At the r2SCAN meta-GGA level, a (110)-oriented orthorhombic YSc2Cu surface (#63) (12.7 Å film) shows a density of states within about 0.2 eV of the Fermi level of 1.126 states/eV per atom.
At the HSE06 hybrid DFT level, the (10-11) surface of HfCu2 (P6/mmm) (15.6 Å film) shows a density of states within about 0.2 eV of the Fermi level of 0.472 states/eV per atom.
According to HSE06 hybrid DFT, a (100) slab of SrInP (about 7 Å thick (on the ordered crystal's own axes)) (remark: doubtful) has a density of states within about 0.2 eV of the Fermi level of 0.343 states/eV per atom.
At the DFT (PBEsol) level, the (010) surface of MnP-type WP (Pnma) (9.7 Å film) shows a density of states within about 0.2 eV of the Fermi level of 0.546 states/eV per atom.
At the r2SCAN meta-GGA level, Sc2Ru3In (Cmmm) shows a density of states within about 0.2 eV of the Fermi level of 0.883 states/eV per atom.
According to HISS, a (110)-oriented tetragonal Sc4CoCu3 surface (#123) (4.5 Å film) has a density of states within about 0.2 eV of the Fermi level of 0.416 states/eV per atom and a largest spin moment on one atom of 1.691 μB.
According to HSE06 hybrid DFT, hexagonal HfPdSi (#189) has a density of states within about 0.2 eV of the Fermi level of 0.277 states/eV per atom.
At the r²SCAN-L level, tetragonal Zr2NbAg (#123) shows a density of states within about 0.2 eV of the Fermi level of 1.055 states/eV per atom and a mean Fermi velocity of 3.299 10⁵ m/s.
According to r2SCAN meta-GGA, a (0001)-oriented rhombohedral La2Pd6Al surface (#166) (17.4 Å film) has a density of states within about 0.2 eV of the Fermi level of 0.315 states/eV per atom.
According to rVV10, a 2D sheet of monoclinic TiSnSSe3 (#8) (2 layers) has a density of states within about 0.2 eV of the Fermi level of 0.254 states/eV per atom.
According to optPBE-vdW, a (110)-oriented tetragonal ZrTiPd surface (#107) (11.2 Å film) has a density of states within about 0.2 eV of the Fermi level of 1.100 states/eV per atom.
According to LDA (VWN), a (110)-oriented tetragonal Y2ZnIn surface (#123) (12.7 Å film) has a density of states within about 0.2 eV of the Fermi level of 1.012 states/eV per atom.
According to DFT-LDA, a (100)-oriented orthorhombic ScZr2Co surface (#62) (12.3 Å film) has a density of states within about 0.2 eV of the Fermi level of 1.304 states/eV per atom.
At the DFT (PBEsol) level, a (001)-oriented tetragonal Pt4Cu5 surface (#139) (3.8 Å film) shows a density of states within about 0.2 eV of the Fermi level of 1.018 states/eV per atom.
According to WC, orthorhombic Hf2O (#58) has a density of states within about 0.2 eV of the Fermi level of 0.313 states/eV per atom.
At the r²SCAN+rVV10 level, a 2D sheet of monoclinic IrNiSe4 (#12) (3 layers) shows a density of states within about 0.2 eV of the Fermi level of 0.517 states/eV per atom.